Simulation summary

Task: estimate the HSE06 ΔSCF on r2SCAN+rVV10 geometries result for a surface N atom (bonded to 2 H and Si, and to Si of the adsorbate; donating an H bond to N; 0.1 Å below the adsorbate-free surface's top heavy atom) beside intact adsorbed Si2Cl6 on Si(100)-(2×1) with one NH₂ and one H coadsorbed on each dimer in a non-alternating arrangement along the row (θ = 0.85 nm⁻²) (remark: its lab check passed, but had no case like this).
Answer: N 1s core ionization energy (relative to the vacuum level of the surface with no adsorbate, calibrated using one experimental peak) 403.85 eV

Task: estimate the RPBE ΔSCF on r2SCAN+rVV10 geometries result for an N atom (bonded to 3 C, and to W of the surface) of intact adsorbed NEt3 on clean W(110) (θ = 0.88 nm⁻²) (remark: its lab check passed, but had no case like this).
Answer: N 1s binding energy (referenced to the Fermi level, calibrated to one measured line) 400.07 eV

Task: estimate the RPBE ΔSCF on r2SCAN+rVV10 geometries result for an N atom (bonded to 2 C and Si, and to Mo of the surface) of intact adsorbed SiH2(NMe2)2 on clean Mo(110) (θ = 0.89 nm⁻²) (remark: its lab check passed, but had no case like this).
Answer: N 1s binding energy (referenced to the Fermi level, calibrated to one measured line) 398.91 eV

Task: estimate the HSE06 ΔSCF on r2SCAN+rVV10 geometries result for an N atom (bonded to 2 H and C, and to In of the surface; donating an H bond to O) of intact adsorbed aniline on bare bixbyite In2O3(111) (coverage 0.56 per nm²).
Answer: N 1s core ionization energy (relative to the vacuum level of the surface with no adsorbate, calibrated using one experimental peak) 405.45 eV

Task: estimate the HSE06 ΔSCF result for an added N atom (bonded to 1 N at 1.25 Å and 2 Ga at 1.88 to 1.92 Å; 1.1 Å into the amorphous InGa3Zn2O8 from the interface) at an O vacancy with 2 N in place of 2 O beside it (charge +6; 0.5 Å into the amorphous InGa3Zn2O8 from the interface) in a stack of bilayer of a-HfO₂ on top of a-InGa₃Zn₂O₈ (remark: atoms' shifts narrowly missed their lab check; one small model of the interface; includes a wider rearrangement of the stack; an unsure alignment; atoms move off their sites; the defect has rebonded away from its first site).
Answer: N 1s core-level binding energy referenced to the a-InGa₃Zn₂O₈ VBM (calibrated against one experimental line) 397.35 eV

Task: estimate the RPBE ΔSCF on r2SCAN+rVV10 geometries result for an N atom (in F2HN, which has no bond to the surface; bonded to H and 2 F; donating an H bond to N) of reacted NF3 (split into F2HN (with H from the slab, with no bond to the surface) and F (on Ti)) on TiN(111) slab capped by a complete layer of NH in place of the next N plane (θ = 1.08 nm⁻²) (remark: its lab check passed, but had no case like this; an idealized termination; other products may be lower; a charge-transfer final state, so the main line may lie higher).
Answer: N 1s binding energy (referenced to the Fermi level, calibrated to one measured line) 402.23 eV and N 1s CLS relative to the substrate component 5.01 eV

Task: estimate the HSE06 ΔSCF on r2SCAN+rVV10 geometries result for an N atom (in H3N2; bonded to 2 H and N; accepting an H bond from O, donating an H bond to O) of the adsorbed product of the step OH* + N2H4 → NHNH2* + H2O on hydroxylated rutile SnO₂(110) (OH_t 4.7 nm⁻², OH_br 4.7 nm⁻²) (θ = 0.78 nm⁻²) (remark: its lab check passed, but had no case like this; the product may have lower forms).
Answer: N 1s core ionization energy (relative to the vacuum level of the surface with no adsorbate, calibrated using one experimental peak) 405.78 eV

Task: estimate the HSE06 ΔSCF on r2SCAN+rVV10 geometries result for an N atom (in C12H33HfN4; bonded to H, 2 C and Hf) of reacted Hf(NEtMe)4 (turned into C12H33HfN4 (with H from the slab, on Hf and O)) on (1̄11) face of monoclinic-phase HfO₂ hydroxylated to 2.3 terminal and 2.3 bridging OH nm⁻² with 2.3 coadsorbed H₂O nm⁻² (θ = 0.76 nm⁻²) (remark: its lab check passed, but had no case like this; other products may be lower).
Answer: N 1s core ionization energy (relative to the vacuum level of the surface with no adsorbate, calibrated using one experimental peak) 404.72 eV

Task: estimate the r2SCAN ΔSCF on r2SCAN+rVV10 geometries result for a surface N atom (bonded to H and 3 Ta, and to Ta of the adsorbate; 0.1 Å above the adsorbate-free surface's top heavy atom; one of 2 alike) beside the adsorbed product of the step N-TaCl4* + H → N-TaCl3* + HCl (earlier: TaCl5 binds at N-H and loses Cl as HCl) on θ-TaN(0001), with a full layer of NH in the places of the next N (coverage 1.12 per nm²) (remark: its lab check passed, but had no case like this; an idealized termination; the program warned about the relaxation's electronic state; the slab is probably too thin, so it may be 0.4 eV off; the product may have lower forms).
Answer: N 1s binding energy (referenced to the Fermi level, calibrated to one measured line) 397.40 eV, N 1s CLS relative to the substrate component -0.50 eV, initial-state N 1s chemical shift referenced to the substrate signal -0.82 eV and screening component of the substrate-referenced nitrogen 1s binding-energy shift 0.32 eV

Q: What does r2SCAN ΔSCF on r2SCAN+rVV10 geometries give for an N atom (bonded to C and N) of intact adsorbed 1,2,4-triazole on amorphous SiO2 with 4.1 F per nm² (coverage 0.69 per nm²) (remark: its lab check passed, but had no case like this; one small patch, and a learned potential made the glass; the surface is metastable, as it has a lower form)?
A: The N 1s core ionization energy (relative to the vacuum level of the surface with no adsorbate, calibrated using one experimental peak) is 406.73 eV.

Q: What does r2SCAN ΔSCF on r2SCAN+rVV10 geometries give for an N atom (in C6H18HfN3; bonded to 2 C and Hf, and to Ga of the surface; one of 2 alike) of the adsorbed product of the step Hf(NMe2)4 → Hf(NMe2)3* + NMe2* on pristine β-Ga₂O₃(010) (θ = 0.73 nm⁻²) (remark: its lab check passed, but had no case like this; the surface is metastable, as it has a lower form; the product may have lower forms)?
A: The N 1s core ionization energy (relative to the vacuum level of the surface with no adsorbate, calibrated using one experimental peak) is 404.65 eV.

Task: estimate the r2SCAN ΔSCF on r2SCAN+rVV10 geometries result for an N atom (in C4H12HfN2; bonded to 2 C and Hf, and to Ga of the surface) of the adsorbed product of the step O-H* + O-Hf(NMe2)3* → (O)2Hf(NMe2)2* + HNMe2 (earlier: Hf(NMe2)4 binds at O-H and loses NMe2 as HNMe2) on amorphous InGaZnO₄ with 6.9 OH groups/nm² (θ = 0.86 nm⁻²) (remark: its lab check passed, but had no case like this; one small patch, and a learned potential made the glass; the surface is metastable, as it has a lower form; the product may have lower forms).
Answer: N 1s core ionization energy (relative to the vacuum level of the surface with no adsorbate, calibrated using one experimental peak) 403.15 eV

Task: estimate the HSE06 ΔSCF on r2SCAN+rVV10 geometries result for an N atom (in a molecule with no bond to the surface; bonded to 2 C and Zr; accepting an H bond from N; one of 4 alike) of intact adsorbed Zr(NEtMe)4 on NH₂- and NH-covered beta-phase Si₃N₄(0001) (6.0 and 6.0 per nm², respectively) (θ = 0.67 nm⁻²) (remark: its lab check passed, but had no case like this).
Answer: N 1s core ionization energy (relative to the vacuum level of the surface with no adsorbate, calibrated using one experimental peak) 402.04 eV and N 1s CLS relative to the substrate component 1.61 eV

Q: What does PBEsol ΔSCF on r2SCAN+rVV10 geometries give for a surface N atom (bonded to H and 3 Ga; level with the adsorbate-free surface's top heavy atom) beside reacted HCOOH (split into CHO2 (on Ga) and H (on N)) on clean GaN(101̄0) slab (θ = 1.01 nm⁻²) (remark: its lab check passed, but had no case like this; other products may be lower)?
A: The N 1s core ionization energy (relative to the vacuum level of the surface with no adsorbate, calibrated using one experimental peak) is 403.30 eV and the N 1s CLS relative to the substrate component is 1.22 eV.

Q: What does r2SCAN ΔSCF on r2SCAN+rVV10 geometries give for an N atom (bonded to 2 C and Zr; one of 2 alike) of intact adsorbed Zr(NMe2)4 on clean monoclinic ZrO₂(1̄11) slab (θ = 0.75 nm⁻²) (remark: its lab check passed, but had no case like this; at best metastable, as a reacted form is lower)?
A: The N 1s core ionization energy (relative to the vacuum level of the surface with no adsorbate, calibrated using one experimental peak) is 402.30 eV.

Task: estimate the PBEsol ΔSCF on r2SCAN+rVV10 geometries result for an N atom (bonded to 2 C and Sn, and to Ge of the surface; one of 2 alike) of intact adsorbed Sn(NMe2)4 on clean Ge(100)-p(2×2) with buckled dimers (θ = 0.78 nm⁻²) (remark: its lab check passed, but had no case like this; at best metastable, as a reacted form is lower; less sure, as electrons probably drifted into a level that the hole pulls down).
Answer: N 1s core ionization energy (relative to the vacuum level of the surface with no adsorbate, calibrated using one experimental peak) 403.96 eV